Calculated properties

compound	space group	case	method	remark	result
gas-phase reaction BMe2(OiPr) → BMe2 + OiPr	-	-	a collision-limit estimate on ωB97M-V//PBE0-D3(BJ)	not checked against measurements	upper-limit estimate of log10(k_∞ / s⁻¹) at T = 200 °C -43.9; upper-limit estimate of log10(k_∞ / s⁻¹) at T = 300 °C -32.7; upper-limit estimate of log10(k_∞ / s⁻¹) at T = 400 °C -24.9
gallium monoarsenide	F-43m	tellurium on the arsenic sublattice at the As-core 90° Shockley partial dislocation, Burgers vector 1/6⟨112⟩, line along ⟨110⟩, glide plane (111), core structure: glide set, with the double-period reconstruction, one defect per 16.0 Å of line	dielectric-dependent r2SCAN hybrid on r2SCAN geometries	the same calculation in r2SCAN missed its lab check in Si; includes the potential of a charged line, which depends on the cell	segregation energy from the bulk (charge state +1) to the dislocation core (charge state -1), Fermi level at mid-gap, sign chosen so that positive means attraction 0.33 eV
SrZrO3 (perovskite)	-	(001)-oriented film under +2% biaxial strain, Pnma phase, pseudocubic axes with a ≤ b	DFT (PBEsol)	not checked against measurements	unit-cell dimension a 4.171 angstrom; length of lattice vector b 4.171 angstrom; length of lattice vector c 4.035 angstrom; volume per formula unit 70.21 Å3; average M–X–M angle between connected octahedra 155.9 deg
reaction Ru(EtCp)* → Ru(cyclo[C(CH2CH3)CCHCHCH])* + H* on Ru(10-15)	-	-	harmonic transition-state theory on optB88-vdW//rev-vdW-DF2	the same calculation in rev-vdW-DF2 missed its lab check on barriers; the barrier may be far too high, as the path may not begin at the reactant's lowest pose	base-10 logarithm of the forward reaction rate constant in s⁻¹ at 200 °C 2.8; base-10 logarithm of the forward reaction rate constant in s⁻¹ at 300 °C 4.7; base-10 logarithm of the forward reaction rate constant in s⁻¹ at 400 °C 6.0; log10 of the backward rate constant in site⁻¹ s⁻¹ at 300 °C and unit coverages 4.8
hydroxylated m-ZrO2(-111), bridging OH coverage 4.5 nm⁻²	-	reaction O-H* + Hf(MeCp)2Me2 → O-Hf(MeCp)2Me* + CH4 (Hf(MeCp)2Me2 = dimethylbis(methylcyclopentadienyl)hafnium), 1.33 nm² of surface per supercell	ωB97M-V//r2SCAN+rVV10	r2SCAN+rVV10 missed its lab check on barriers; a lower path may exist	surface reaction barrier starting from the adsorbed state 0.69 eV; E_TS relative to the separated reactants -0.55 eV
reaction of [Ru(H2O)6]²⁺ with NO3⁻ in water to give [Ru(NO3)(H2O)5]⁺ and H2O	-	ligand, in any protonation state: nitrate	r2SCAN-D4/SMD//B3LYP-D4 with no outer waters	the same calculation in ωB97M-V/SMD missed its lab check; the method's mean absolute error on like measurements is 8.8 log units	log K for binding at 25 °C 7.2
aqueous-phase reaction in which peroxyacetic acid oxidizes the Ge-Ge bond of the germanium model cluster GeH(GeH3)2-GeH3	-	one-step oxidation pathway at c_etchant = 1 M, model with 3 additional explicit H₂O	ωB97M-V/SMD//B3LYP-D4	this method missed its lab check	free energy of the pre-reaction complex with respect to the isolated reactants at 25 °C 22.0 kJ/mol; product-complex free energy at 25 °C, referenced to the free reactants -324.4 kJ/mol
reaction Ta(N(CH3)2)(NH2)* → Ta(HN(CH3)2)(NH)* on N-terminated ε-TaN(10-11)	-	-	rev-vdW-DF2	-	nitrogen-hydrogen distance in the activated complex (bond being broken) 1.33 angstrom; length of the forming N-H bond in the transition state 1.36 angstrom; magnitude of the imaginary vibrational wavenumber at the saddle point, slab kept rigid 1401 cm-1; q_ads(TS), net Bader charge 0.26 e; ΔE_ZPE‡ for the forward reaction -0.13 eV